First-principles data

formula & symmetry & system & method & remark & result \\
\hline
chalcopyrite ZnGeP2 & I-42d, No. 122 & Ge 3d level, reference: germanium, in space group 227 & r2SCAN & - & binding energy relative to the valence band maximum 29.72 eV; shift in binding energy 0.36 eV; initial-state component of the XPS chemical shift 0.19 eV; final-state contribution to the CLS 0.17 eV \\
Hg3CdTe4 & Pmn21 & - & r²SCAN with spin–orbit coupling & The undoped crystal's own electrons and holes change the coefficient by 10 μV/K or more up to 10¹⁹ per cm³ at 300 K, up to 10¹⁹ at 600 K and up to 10²⁰ at 900 K, and the second set's often at heavier doping and lower temperature too. Those values, of which some even have their sign reversed, hang on the gap, and on giving electrons and holes the same relaxation time. r2SCAN can close a real gap & intrinsic σ/τ at 300 K 0.49 ×10¹⁸ per Ω m s; intrinsic σ/τ at 600 K 1.3 ×10¹⁸ per Ω m s; intrinsic σ/τ at 900 K 2.4 ×10¹⁸ per Ω m s \\
tetragonal BaSnF4 & - & hole transport & r²SCAN with spin–orbit coupling & - & Seebeck coefficient S at T = 600 K and doping concentration 1e+18 cm⁻³ 795 μV K⁻¹; Seebeck coefficient S at T = 600 K and doping concentration 1e+19 cm⁻³ 597 μV K⁻¹; Seebeck coefficient S at T = 600 K and doping concentration 1e+20 cm⁻³ 398 μV K⁻¹; Seebeck coefficient S at T = 600 K and doping concentration 1e+21 cm⁻³ 200 μV K⁻¹ \\
Cu2WSe4 & I-42m & holes & r²SCAN with spin–orbit coupling & The undoped crystal's own electrons and holes change the coefficient by 10 μV/K or more up to 10¹⁸ per cm³ at 900 K, and the second set's often at heavier doping and lower temperature too. Those values hang on the gap, and on giving electrons and holes the same relaxation time. r2SCAN usually makes a gap too narrow. HSE06 gives these bands a gap of 1.89 eV & Seebeck coefficient S at T = 300 K and doping concentration 1e+18 cm⁻³ 588 μV K⁻¹; Seebeck coefficient S at T = 300 K and doping concentration 1e+19 cm⁻³ 392 μV K⁻¹; Seebeck coefficient S at T = 300 K and doping concentration 1e+20 cm⁻³ 212 μV K⁻¹; Seebeck coefficient S at T = 300 K and doping concentration 1e+21 cm⁻³ 68 μV K⁻¹ \\